Crystal, Symmetry, System, Theory, Remark, Result
Pb₀.₈₇₅V₀.₁₂₅O, "P4/nmm, #129", statistically disordered mixed crystal, r2SCAN+rVV10, -, mixing enthalpy ΔH_mix 16.3 meV atom⁻¹; solid-solution interaction parameter W 0.299 eV per shared site; volumetric mass density 8.79 g/cm3; relative excess volume V^E/V_Vegard 2.3 %
In0.9Sc0.1TaO4, P2/c, random alloy, r2SCAN, -, mixing enthalpy ΔH_mix 1.0 meV atom⁻¹; solid-solution interaction parameter W 0.066 eV per shared site; volumetric mass density 8.10 g/cm3; relative excess volume V^E/V_Vegard 0.0 %
LaLu0.25Sc0.75O3, Pnma, random alloy, r2SCAN, -, mixing enthalpy ΔH_mix 5.7 meV atom⁻¹; solid-solution interaction parameter W 0.151 eV per shared site; volumetric mass density 6.43 g/cm3; relative excess volume V^E/V_Vegard 0.1 %
Cr0.25V0.75B, Cmcm, random alloy, r2SCAN, -, mixing enthalpy ΔH_mix 1.6 meV atom⁻¹; solid-solution interaction parameter W 0.017 eV per shared site; net spin magnetic moment per atom 0.00 μB/atom; volumetric mass density 5.87 g/cm3; relative excess volume V^E/V_Vegard -0.2 %
Ir0.75Rh0.25Ge, Pnma, random alloy, r2SCAN, -, mixing enthalpy ΔH_mix -4.2 meV atom⁻¹; solid-solution interaction parameter W -0.045 eV per shared site; volumetric mass density 12.98 g/cm3; relative excess volume V^E/V_Vegard 0.0 %
LaCu0.75Al0.25O3, R-3c, random alloy, r2SCAN, -, mixing enthalpy ΔH_mix 17.5 meV atom⁻¹; solid-solution interaction parameter W 0.466 eV per shared site; net spin magnetic moment per atom 0.00 μB/atom; volumetric mass density 7.05 g/cm3; relative excess volume V^E/V_Vegard 0.3 %
Hf2Si0.25Ni0.75, I4/mcm, random alloy, r2SCAN, -, mixing enthalpy ΔH_mix 34.2 meV atom⁻¹; solid-solution interaction parameter W 0.547 eV per shared site; volumetric mass density 12.55 g/cm3; relative excess volume V^E/V_Vegard 0.4 %
Fe₀.₂₅Mn₀.₇₅B₄, "Pnnm, #58", statistically disordered mixed crystal, r2SCAN, -, mixing enthalpy ΔH_mix 2.4 meV atom⁻¹; solid-solution interaction parameter W 0.063 eV per shared site; net spin magnetic moment per atom 0.00 μB/atom; volumetric mass density 4.55 g/cm3; relative excess volume V^E/V_Vegard 0.0 %
Pb₀.₈₇₅Cr₀.₁₂₅S, "Fm3̄m, #225", statistically disordered mixed crystal, r2SCAN+rVV10, -, mixing enthalpy ΔH_mix 54.5 meV atom⁻¹; solid-solution interaction parameter W 0.996 eV per shared site; volumetric mass density 7.25 g/cm3; relative excess volume V^E/V_Vegard 1.7 %
Mo₃SeTe₃, "R3̄, #148", statistically disordered mixed crystal, r2SCAN, -, mixing enthalpy ΔH_mix 9.0 meV atom⁻¹; solid-solution interaction parameter W 0.084 eV per shared site; volumetric mass density 7.00 g/cm3; relative excess volume V^E/V_Vegard 0.4 %
NbS₂.₂₅Se₀.₇₅, "P2₁/m, #11", statistically disordered mixed crystal, r2SCAN+rVV10, -, mixing enthalpy ΔH_mix 8.1 meV atom⁻¹; solid-solution interaction parameter W 0.058 eV per shared site; volumetric mass density 4.74 g/cm3; relative excess volume V^E/V_Vegard 0.4 %
AlSbAs (As content 25.5%), "F4̄3m, #216", statistically disordered mixed crystal, r2SCAN+rVV10, -, mixing enthalpy ΔH_mix 19.9 meV atom⁻¹; solid-solution interaction parameter W 0.210 eV per shared site; volumetric mass density 4.15 g/cm3; relative excess volume V^E/V_Vegard -0.2 %
Cu₂CdSn₀.₃₃₃Ge₀.₆₆₇Se₄, "I4̄2m, #121", statistically disordered mixed crystal, r2SCAN, -, mixing enthalpy ΔH_mix 1.9 meV atom⁻¹; solid-solution interaction parameter W 0.067 eV per shared site; volumetric mass density 5.66 g/cm3; relative excess volume V^E/V_Vegard 0.0 %
Zr0.95Ti0.05O2, P21/c, random alloy, r2SCAN, -, mixing enthalpy ΔH_mix 5.7 meV atom⁻¹; solid-solution interaction parameter W 0.361 eV per shared site; volumetric mass density 5.72 g/cm3; relative excess volume V^E/V_Vegard 0.2 %
Gd₀.₅Y₀.₅VO₄, "I4₁/amd, #141", statistically disordered mixed crystal, r2SCAN, -, mixing enthalpy ΔH_mix 0.7 meV atom⁻¹; solid-solution interaction parameter W 0.018 eV per shared site; net spin magnetic moment per atom 0.00 μB/atom; volumetric mass density 4.87 g/cm3; relative excess volume V^E/V_Vegard 0.0 %
Zn₀.₆₂₅Mg₀.₃₇₅GeAs₂, "I4̄2d, #122", statistically disordered mixed crystal, r2SCAN, -, mixing enthalpy ΔH_mix 7.1 meV atom⁻¹; solid-solution interaction parameter W 0.122 eV per shared site; volumetric mass density 4.85 g/cm3; relative excess volume V^E/V_Vegard 0.0 %
La₀.₇₅Y₀.₂₅PtAl, "Pnma, #62", statistically disordered mixed crystal, r2SCAN, -, mixing enthalpy ΔH_mix 8.6 meV atom⁻¹; solid-solution interaction parameter W 0.137 eV per shared site; volumetric mass density 9.09 g/cm3; relative excess volume V^E/V_Vegard 0.1 %
ZnSn(Sb₀.₆₂₅As₀.₃₇₅)₂, "I4̄2d, #122", statistically disordered mixed crystal, r2SCAN+rVV10, -, mixing enthalpy ΔH_mix 19.0 meV atom⁻¹; solid-solution interaction parameter W 0.162 eV per shared site; volumetric mass density 5.68 g/cm3; relative excess volume V^E/V_Vegard 0.1 %
Zr(S₀.₉₃₆O₀.₀₆₄)₂, "P3̄m1, #164", statistically disordered mixed crystal, r2SCAN+rVV10, -, mixing enthalpy ΔH_mix 8.4 meV atom⁻¹; solid-solution interaction parameter W 0.209 eV per shared site; volumetric mass density 3.77 g/cm3; relative excess volume V^E/V_Vegard 1.5 %
ZnO₀.₉₆₇S₀.₀₃₃, "P6₃mc, #186", statistically disordered mixed crystal, r2SCAN, -, mixing enthalpy ΔH_mix 11.3 meV atom⁻¹; solid-solution interaction parameter W 0.700 eV per shared site; volumetric mass density 5.66 g/cm3; relative excess volume V^E/V_Vegard -0.1 %
TiNi₀.₂₅Cu₀.₇₅Si, "Pnma, #62", statistically disordered mixed crystal, r2SCAN, -, mixing enthalpy ΔH_mix 6.0 meV atom⁻¹; solid-solution interaction parameter W 0.097 eV per shared site; volumetric mass density 5.70 g/cm3; relative excess volume V^E/V_Vegard 0.1 %
V₀.₂₅Nb₀.₇₅Pt₂, "Immm, #71", statistically disordered mixed crystal, r2SCAN, -, mixing enthalpy ΔH_mix 6.7 meV atom⁻¹; solid-solution interaction parameter W 0.107 eV per shared site; volumetric mass density 16.87 g/cm3; relative excess volume V^E/V_Vegard 0.1 %
V₀.₂₅Ge₀.₇₅O₂, "P4₂/mnm, #136", statistically disordered mixed crystal, r2SCAN+U, -, mixing enthalpy ΔH_mix -2.2 meV atom⁻¹; solid-solution interaction parameter W -0.035 eV per shared site; net spin magnetic moment per atom 0.08 μB/atom; volumetric mass density 5.82 g/cm3; relative excess volume V^E/V_Vegard -0.1 %
Mn₀.₂₃₃Zn₀.₇₆₇Ni, "Pm3̄m, #221", statistically disordered mixed crystal, r2SCAN, "The cell didn't keep the structure that is given, since it was strained by 9%, so its values are those of a distorted form", mixing enthalpy ΔH_mix 12.0 meV atom⁻¹; solid-solution interaction parameter W 0.134 eV per shared site; net spin magnetic moment per atom 0.54 μB/atom; volumetric mass density 8.62 g/cm3; relative excess volume V^E/V_Vegard 1.1 %